Calculated properties

- BaAuZnGe2 (I-4m2): r2SCAN barium electric field gradient (Vzz) 1.03 ×10²¹ V/m², quadrupole asymmetry parameter for barium 0.00, absolute value of eQV_zz/h at the barium nucleus 5.91 MHz, highest ν_NQR(Ba) 2.95 MHz, zinc electric field gradient (Vzz) -2.57 ×10²¹ V/m², quadrupole asymmetry parameter for zinc 0.00